First-principles data

r2SCAN molecular dynamics predicts that one impact of a neutral 35 eV Ar atom on clean W(110) (incident along the normal, on a line that passes 0.87 Å from W at the top and 0.84 Å from W 2.1 Å below the top, slab at 0 K) (remark: one trajectory, not a mean) has a kinetic energy of the atoms that stay (at the run's end, after 344 fs) of 3.60 eV, a gain in potential energy (at the run's end, after 344 fs) of 5.44 eV and an energy carried off by the damping that stands for the surrounding solid (at the run's end, after 344 fs) of 5.41 eV.
r2SCAN molecular dynamics predicts that one impact of a neutral 14.3 eV Xe atom on clean Pt(111) (incident angle 45° (0° = normal), undeflected path 1.09 Å from one Pt and 1.00 Å from a second, both in the topmost layer, sample at 0 K) (remark: one trajectory, not a mean) has a kinetic energy of the atoms that stay (at the run's end, after 336 fs) of 2.78 eV, a gain in potential energy (at the run's end, after 336 fs) of 1.86 eV and an energy carried off by the damping that stands for the surrounding solid (at the run's end, after 336 fs) of 2.38 eV.